Computed values

Zr3TiSb4 in P-3m1 was studied in HSE06, where its calculated energy band gap equals 0.0 eV.

Within GGA-PBEsol, trigonal La9Ni2Sn3 in P-3m1, trigonal is found to have a calculated energy band gap of 0.0 eV.

tetragonal SiH8 in I-4m2, tetragonal (under an applied pressure of 0.5 GPa) was studied in HSE06+D3, where its calculated energy band gap equals 8.5 eV.

Within PBEsol+DMFT, cubic Ni3Ge in Fm-3m, cubic is found to have a calculated energy band gap of 0.0 eV.

monoclinic AuSn2Bi in P21/m, monoclinic was studied in WC, where its calculated energy band gap equals 0.0 eV.

Within LDA, fcc tin is found to have a calculated energy band gap of 0.0 eV. Measurements on Sn (α (gray tin)) find a band gap of 0.0 eV.

Within HSE06+D3, CO2 in Pa-3 is found to have a calculated energy band gap of 8.6 eV.

Within vdW-DF-C09, Pt5CuP in P4/mmm (-1.5% biaxial strain in the (001) plane) is found to have a calculated energy band gap of 0.0 eV.

cubic Pd3Si in Pm-3m, cubic was studied in HSE06, where its calculated energy band gap equals 0.0 eV.

tetragonal NiCu2Al3 in P4/mmm, tetragonal was studied in GGA-PBEsol, where its calculated energy band gap equals 0.0 eV.

cubic Rb2AgNiF6 in Fm-3m, cubic was studied in GGA-PBEsol, where its calculated energy band gap equals 0.0 eV.

Within HSE06@PBE, Li14P2N6O3 in P-3 (-2.4% biaxial strain in the (0001) plane) is found to have a calculated energy band gap of 5.3 eV.